DFT results

Formula	System	Theory	Remark	Result
rutile TiO2	(110) film strained 50% of the way to the lattice of RhO2, space group Cmm2, the ideal rutile cell's axes a ≤ b, single domain at 0 K and fixed strain	LDA	the same calculation in r2SCAN+rVV10 missed its lab check; functionals disagree on how polar it is; the cell is polar, so this may be a frozen ferroelectric's response; its symmetry isn't settled; undoped rutile TiO2 comes out much too soft	permittivity between fields of ±1 MV/cm (normal to the film) 237; polarization induced by 1 MV/cm (normal to the film) 20.89 μC/cm²; energy density stored at 1 MV/cm (normal to the film) 7.87 J/cm³
(001)-oriented TiO2/ZrO2 superlattice in the rutile structure	I-4, 2:2 cation planes per period, zero-stress geometry, ideal rutile frame with a ≤ b, monodomain, fixed strain, 0 K	PBEsol	the same calculation in r2SCAN+rVV10 missed its lab check; undoped rutile TiO2 comes out much too soft	permittivity between fields of ±1 MV/cm (normal to the layers) 63.2; polarization induced by 1 MV/cm (normal to the layers) 5.51 μC/cm²; energy density stored at 1 MV/cm (normal to the layers) 2.74 J/cm³
perovskite CaTiO3	(111) film at +2% biaxial strain, space group Pc, pseudocubic axes a ≤ b ≤ c, single domain at 0 K and fixed strain	r²SCAN+rVV10 with PBEsol's Born charges and ε∞	this method missed its lab check; seems to include a switch that may be irreversible; the cell is polar, so this may be a frozen ferroelectric's response; r2SCAN+rVV10 overestimates undoped CaTiO3's permittivity	permittivity between fields of ±1 MV/cm (normal to the film) 280; polarization induced by 1 MV/cm (normal to the film, in the stiffer sense) 24.53 μC/cm²; energy density stored at 1 MV/cm (normal to the film, in the stiffer sense) 11.38 J/cm³
rutile TiO2 supercell (8 formula units) with 1 Y and 1 V substituting for Ti atoms	T = 0 K, single domain, strain fixed at the zero-stress geometry, most favorable configuration found, SG Cm, ideal rutile cell axes, a ≤ b	r²SCAN+rVV10 with PBEsol's Born charges and ε∞	this method missed its lab check; functionals give different forms of the rutile cell; the cell is polar, so this may be a frozen ferroelectric's response; undoped rutile TiO2 comes out much too soft	permittivity between fields of ±1 MV/cm (along c) 75.5; polarization induced by 1 MV/cm (along c, in the stiffer sense) 6.59 μC/cm²; energy density stored at 1 MV/cm (along c, in the stiffer sense) 3.27 J/cm³; polarization induced by 1 MV/cm (along c, in the softer sense) 6.61 μC/cm²; energy density stored at 1 MV/cm (along c, in the softer sense) 3.29 J/cm³
rutile TiO2 with 1 Al for Ti and 1 F for O in 16 formula units	lowest arrangement found, stress-free, space group Cm, the ideal rutile cell's axes a ≤ b, single domain at 0 K and fixed strain	PBEsol	the same calculation in r2SCAN+rVV10 missed its lab check; seems to include a switch that may be irreversible; the cell is polar, so this may be a frozen ferroelectric's response; undoped rutile TiO2 comes out much too soft	permittivity between fields of ±1 MV/cm (along c) 282; polarization induced by 1 MV/cm (along c, in the stiffer sense) 18.99 μC/cm²; energy density stored at 1 MV/cm (along c, in the stiffer sense) 7.73 J/cm³; polarization induced by 1 MV/cm (along c, in the softer sense) 30.78 μC/cm²; energy density stored at 1 MV/cm (along c, in the softer sense) 9.22 J/cm³
perovskite BaTiO3 with 5 Sn for Ti in 8 formula units	one quasi-random cell, stress-free, space group Amm2, pseudocubic axes a ≤ b ≤ c, single domain at 0 K and fixed strain	LDA	not checked against measurements	permittivity between fields of ±1 MV/cm (along a) 27.9; polarization induced by 1 MV/cm (along a) 2.38 μC/cm²; energy density stored at 1 MV/cm (along a) 1.19 J/cm³
B1-MgO/B1-BeO (110) superlattice	2 and 2 cation planes in turn, stress-free, space group P1, pseudocubic axes a ≤ b, single domain at 0 K and fixed strain	PBEsol	not checked against measurements; the rock-salt cell is probably only metastable; r2SCAN+rVV10 misses the rise in permittivity seen in real (Be,Mg)O films	permittivity between fields of ±1 MV/cm (normal to the layers) 7.73; polarization induced by 1 MV/cm (normal to the layers) 0.60 μC/cm²; energy density stored at 1 MV/cm (normal to the layers) 0.30 J/cm³
TiO2 anatase	(001) film at +3% biaxial strain, space group P41212, the ideal anatase cell's axes a ≤ b, single domain at 0 K and fixed strain	PBEsol	the same calculation in r2SCAN+rVV10 missed its lab check	permittivity between fields of ±1 MV/cm (normal to the film) 48.7; polarization induced by 1 MV/cm (normal to the film) 4.23 μC/cm²; energy density stored at 1 MV/cm (normal to the film) 2.07 J/cm³
rutile TiO2 with 1 Si for Ti in 8 formula units	(110) film at +2% biaxial strain, space group P1, the ideal rutile cell's axes a ≤ b, single domain at 0 K and fixed strain	PBEsol	the same calculation in r2SCAN+rVV10 missed its lab check; functionals disagree on how polar it is; for one orientation of the dopants; seems to include a switch that may be irreversible; the cell is polar, so this may be a frozen ferroelectric's response; undoped rutile TiO2 comes out much too soft	permittivity between fields of ±1 MV/cm (normal to the film) 218; polarization induced by 1 MV/cm (normal to the film, in the stiffer sense) 18.30 μC/cm²; energy density stored at 1 MV/cm (normal to the film, in the stiffer sense) 5.05 J/cm³
perovskite SrTiO3:Ca (2 Ca_Sr per 8 f.u.)	one quasi-random cell, stress-free, space group Pmm2, pseudocubic axes a ≤ b ≤ c, single domain at 0 K and fixed strain	r²SCAN+rVV10 with PBEsol's Born charges and ε∞	this method missed its lab check; the perovskite cell's tilts and polarity may come from its cation order; the cell is polar, so this may be a frozen ferroelectric's response; omits the quantum motion that keeps real SrTiO3 non-polar	permittivity between fields of ±1 MV/cm (along a) 216; polarization induced by 1 MV/cm (along a) 19.06 μC/cm²; energy density stored at 1 MV/cm (along a) 6.48 J/cm³
perovskite SrTiO3 with 2 Ga for Ti and 1 O vacancy in 4 formula units	lowest arrangement found, stress-free, space group Amm2, pseudocubic axes a ≤ b ≤ c, single domain at 0 K and fixed strain	PBEsol	the same calculation in r2SCAN+rVV10 missed its lab check; the cell is polar, so this may be a frozen ferroelectric's response; omits the quantum motion that keeps real SrTiO3 non-polar	permittivity between fields of ±1 MV/cm (along b) 92.1; polarization induced by 1 MV/cm (along b) 8.07 μC/cm²; energy density stored at 1 MV/cm (along b) 3.64 J/cm³
rutile TiO2	fully strained epitaxial (100) film on WO2, C2 phase, ideal rutile axes, monodomain, T = 0 K, fixed strain	r²SCAN+rVV10 with PBEsol's Born charges and ε∞	this method missed its lab check; one mode may be slightly unstable; undoped rutile TiO2 comes out much too soft	permittivity between fields of ±1 MV/cm (normal to the film) 68.1; polarization induced by 1 MV/cm (normal to the film) 5.94 μC/cm²; energy density stored at 1 MV/cm (normal to the film) 3.00 J/cm³
anatase TiO2 with 1 Zn for Ti and 1 W for Ti in 8 formula units	lowest arrangement found, stress-free, space group P-42m, the ideal anatase cell's axes a ≤ b, single domain at 0 K and fixed strain	PBEsol	the same calculation in r2SCAN+rVV10 missed its lab check	permittivity between fields of ±1 MV/cm (along b) 52.8; polarization induced by 1 MV/cm (along b) 4.58 μC/cm²; energy density stored at 1 MV/cm (along b) 2.26 J/cm³
rutile TiO2 with 4 Al for Ti and 2 O vacancies in 16 formula units	lowest arrangement found, stress-free, space group C2/m, the ideal rutile cell's axes a ≤ b, single domain at 0 K and fixed strain	LDA	the same calculation in r2SCAN+rVV10 missed its lab check; undoped rutile TiO2 comes out much too soft	permittivity between fields of ±1 MV/cm (along c) 46.7; polarization induced by 1 MV/cm (along c) 4.05 μC/cm²; energy density stored at 1 MV/cm (along c) 2.01 J/cm³
perovskite SrTiO3:Zr (6 Zr_Ti per 8 f.u.)	single stress-free SQS, space group P21, pseudocubic axes a ≤ b ≤ c, single-domain response at 0 K and constant strain	PBEsol	not checked against measurements; the cell is polar, so this may be a frozen ferroelectric's response; omits the quantum motion that keeps real SrTiO3 non-polar	permittivity between fields of ±1 MV/cm (along a) 60.7; polarization induced by 1 MV/cm (along a) 5.29 μC/cm²; energy density stored at 1 MV/cm (along a) 2.60 J/cm³
rutile-phase TiO2 doped substitutionally with 1 Ba in place of Ti and interstitially with 2 H per 8 formula units	T = 0 K, single domain, strain fixed at the zero-stress geometry, most favorable configuration found, SG Cm, ideal rutile cell axes, a ≤ b	LDA	the same calculation in r2SCAN+rVV10 missed its lab check; the rutile cell is partly reconstructed; undoped rutile TiO2 comes out much too soft	permittivity between fields of ±1 MV/cm (along b) 34.1; polarization induced by 1 MV/cm (along b, in the stiffer sense) 2.89 μC/cm²; energy density stored at 1 MV/cm (along b, in the stiffer sense) 1.43 J/cm³; polarization induced by 1 MV/cm (along b, in the softer sense) 2.96 μC/cm²; energy density stored at 1 MV/cm (along b, in the softer sense) 1.48 J/cm³
perovskite BaTiO3:Hf (4 Hf_Ti per 8 f.u.)	one quasi-random cell, stress-free, space group Cc, pseudocubic axes a ≤ b ≤ c, single domain at 0 K and fixed strain	LDA	the same calculation in r2SCAN+rVV10 missed its lab check; the cell is polar, so this may be a frozen ferroelectric's response	permittivity between fields of ±1 MV/cm (along c) 57.5; polarization induced by 1 MV/cm (along c, in the stiffer sense) 4.70 μC/cm²; energy density stored at 1 MV/cm (along c, in the stiffer sense) 2.26 J/cm³; polarization induced by 1 MV/cm (along c, in the softer sense) 5.30 μC/cm²; energy density stored at 1 MV/cm (along c, in the softer sense) 2.64 J/cm³
hafnium-alloyed rutile TiO2 containing 1 Hf in place of Ti per 8 formula units	(110) film coherently strained to RuO2, space group Cm, ideal rutile axes with a ≤ b, single domain, constant strain, T = 0 K	r²SCAN+rVV10 with PBEsol's Born charges and ε∞	this method missed its lab check; functionals disagree on how polar it is; for one orientation of the dopants; seems to include a switch that may be irreversible; the cell is polar, so this may be a frozen ferroelectric's response; its symmetry isn't settled; undoped rutile TiO2 comes out much too soft	permittivity between fields of ±1 MV/cm (normal to the film) 312; polarization induced by 1 MV/cm (normal to the film, in the stiffer sense) 23.50 μC/cm²; energy density stored at 1 MV/cm (normal to the film, in the stiffer sense) 7.70 J/cm³
a (111) superlattice of perovskite SrTiO3 and SrZrO3	2 and 2 cation planes in turn, stress-free, space group Pc, pseudocubic axes a ≤ b ≤ c, single domain at 0 K and fixed strain	r²SCAN+rVV10 with PBEsol's Born charges and ε∞	this method missed its lab check; omits the quantum motion that keeps real SrTiO3 non-polar	permittivity between fields of ±1 MV/cm (normal to the layers) 77.4; polarization induced by 1 MV/cm (normal to the layers, in the stiffer sense) 6.69 μC/cm²; energy density stored at 1 MV/cm (normal to the layers, in the stiffer sense) 3.32 J/cm³; polarization induced by 1 MV/cm (normal to the layers, in the softer sense) 6.84 μC/cm²; energy density stored at 1 MV/cm (normal to the layers, in the softer sense) 3.40 J/cm³
anatase TiO2 co-doped with 2 In on Ti and 2 Cl on O sites per 8 formula units	Cm symmetry, lowest in energy of the configurations tested, zero-stress cell, axes as in ideal anatase (a ≤ b), single domain at constant strain and 0 K	r²SCAN+rVV10 with PBEsol's Born charges and ε∞	this method missed its lab check; the anatase cell is probably only metastable	permittivity between fields of ±1 MV/cm (along a) 19.9; polarization induced by 1 MV/cm (along a) 1.67 μC/cm²; energy density stored at 1 MV/cm (along a) 0.84 J/cm³
anatase TiO2 co-doped with 2 Sc and 2 Sb on Ti sites per 8 formula units	lowest-energy configuration found, relaxed to zero stress, space group P2221, parent anatase axes with a ≤ b, single domain at 0 K and constant strain	PBEsol	the same calculation in r2SCAN+rVV10 missed its lab check	permittivity between fields of ±1 MV/cm (along b) 20.8; polarization induced by 1 MV/cm (along b) 1.75 μC/cm²; energy density stored at 1 MV/cm (along b) 0.87 J/cm³
SrTiO3 (perovskite, 8 f.u. cell, 1 Sc in place of Ti, 1 F in place of O)	T = 0 K, single domain, strain fixed at the zero-stress geometry, most favorable configuration found, SG Cm, pseudocubic a ≤ b ≤ c	PBEsol	the same calculation in r2SCAN+rVV10 missed its lab check; seems to include a switch that may be irreversible; the cell is polar, so this may be a frozen ferroelectric's response; omits the quantum motion that keeps real SrTiO3 non-polar	permittivity between fields of ±1 MV/cm (along b) 198; polarization induced by 1 MV/cm (along b, in the stiffer sense) 12.47 μC/cm²; energy density stored at 1 MV/cm (along b, in the stiffer sense) 4.55 J/cm³; polarization induced by 1 MV/cm (along b, in the softer sense) 22.38 μC/cm²; energy density stored at 1 MV/cm (along b, in the softer sense) 5.08 J/cm³
Te-alloyed anatase TiO2 with 1 Te on the Ti sublattice per 8 formula units	stress-free, space group Cm, the ideal anatase cell's axes a ≤ b, single domain at 0 K and fixed strain	r²SCAN+rVV10 with PBEsol's Born charges and ε∞	this method missed its lab check; functionals disagree on whether it's polar; the cell is polar, so this may be a frozen ferroelectric's response	permittivity between fields of ±1 MV/cm (along a) 64.3; polarization induced by 1 MV/cm (along a) 5.60 μC/cm²; energy density stored at 1 MV/cm (along a) 2.77 J/cm³
rutile TiO2 with 1 Ge for Ti in 8 formula units	(110) film clamped to the lattice of IrO2, space group Cm, the ideal rutile cell's axes a ≤ b, single domain at 0 K and fixed strain	r²SCAN+rVV10 with PBEsol's Born charges and ε∞	this method missed its lab check; for one orientation of the dopants; seems to include a switch that may be irreversible; the cell is polar, so this may be a frozen ferroelectric's response; undoped rutile TiO2 comes out much too soft	permittivity between fields of ±1 MV/cm (normal to the film) 220; polarization induced by 1 MV/cm (normal to the film, in the stiffer sense) 17.40 μC/cm²; energy density stored at 1 MV/cm (normal to the film, in the stiffer sense) 5.91 J/cm³